hexagonal lithium zinc antimonide, under 3 GPa
functional: PBE+D3
remark: doubtful: the gap is so narrow that the bands may be inverted
harmonic average of the effective mass of holes over crystal directions: 0.140 m_e